{"compound": "amorphous InGaZnO4 with 6.9 OH per nm²", "system": "band of the Ga-O stretch of O bonded to Ga and Si (mixed with the Si-O stretch of O bonded to Ga and Si; one mode per cell) at the reacting site before the step O-H* + O-SiH3* → (O)2SiH2* + H2 (earlier: SiH3(NiPr2) binds at O-H and loses NiPr2 as HNiPr2), 1.2 nm² cell", "method": "DFT (PBEsol)", "remark": "such values missed their lab check in r2SCAN+rVV10; one small patch, and a learned potential made the glass", "ν̃_harm [1/cm]": 504}